{"compound": "BeTlSbCl6", "space_group": "P3", "system": "sheet, 1 layer", "method": "rev-vdW-DF2", "remark": "doubtful", "electron affinity [eV]": 2.12}
{"compound": "Ba2HfS2Se2", "space_group": "I4/mmm", "system": "(001) surface, 16.2 Å film", "method": "HSE06 hybrid DFT", "electron affinity [eV]": 3.74}
{"compound": "CdGePAs", "space_group": "Cc, #9", "system": "(010) surface, film 12.4 angstroms in thickness", "method": "DFT (PBEsol)", "electron affinity [eV]": 4.45}
{"compound": "SnGe4S2Te3", "space_group": "R3m", "system": "(11-20) surface, 4.1 Å film", "method": "SOGGA", "electron affinity [eV]": 3.86}
{"compound": "scandium niobate (ScNbO4)", "space_group": "C2/m, #12", "system": "(110) surface, film 3.7 angstroms in thickness", "method": "HISS+SOC", "electron affinity [eV]": 2.25}
{"compound": "Ca6S5", "space_group": "C2/m, #12", "system": "(010) surface, film 11.9 angstroms in thickness", "method": "SOGGA", "electron affinity [eV]": 2.56}
{"compound": "ordered Ga0.8Al0.2Sb", "space_group": "I-4, #82", "system": "(100) surface, film 9.7 angstroms in thickness", "method": "HISS", "electron affinity [eV]": 4.17}
{"compound": "ordered Hg0.5Zn0.5S", "system": "slab model of the (100) surface, approximately 10 Å thick, indexed in the ordered unit cell, with Te on the outermost S sites", "method": "HSE06 hybrid DFT", "electron affinity [eV]": 3.74}
{"compound": "ordered K0.5Li0.5CuCl2", "space_group": "I222, #23", "system": "(001) surface, film 4.0 angstroms in thickness", "method": "r2SCAN meta-GGA", "electron affinity [eV]": 2.24}
{"compound": "Zr6PS9Te2", "system": "2D sheet, pair in the middle configuration", "method": "DFT (PBEsol)", "electron affinity [eV]": 5.06}
{"compound": "ordered Cd0.25Zn0.75O", "space_group": "I-42m, #121", "system": "(100) surface, film 4.7 angstroms in thickness", "method": "HSEsol", "electron affinity [eV]": 5.80}
{"compound": "ZnBa2NAs", "space_group": "P2_1/m, #11", "system": "(010) surface, film 4.1 angstroms in thickness", "method": "DFT (PBEsol)", "electron affinity [eV]": 1.48}